Calculated properties

formula, case, functional, remark, result
surface reaction CH3OH(ad) → CH2OH(ad) + H(ad) on ethylbenzene-modified Ru(0001) (1.3 molecules nm⁻²), "1.59 nm² cell, PhEt: ethylbenzene", harmonic transition-state theory on RPBE//rev-vdW-DF2, -, "log10 of the forward rate constant in s⁻¹ (200 °C) 1.4; log10 of the forward rate constant in s⁻¹ (300 °C) 3.2; log10 of the forward rate constant in s⁻¹ (400 °C) 4.6; log10 of the backward rate constant in s⁻¹ (300 °C, per site at unit coverages) 4.5"
AlF_ads → Al_ads + F_ads on the (321) surface of molybdenum, -, harmonic transition-state theory on optB88-vdW//rev-vdW-DF2, the same calculation in rev-vdW-DF2 missed its lab check on barriers, "log10 of the forward rate constant in s⁻¹ (200 °C) 7.5; log10 of the forward rate constant in s⁻¹ (300 °C) 8.3; log10 of the forward rate constant in s⁻¹ (400 °C) 8.9; log10 of the backward rate constant in s⁻¹ (300 °C, per site at unit coverages) 7.4; log10 of the reaction probability per collision from the gas (300 °C) 0.0"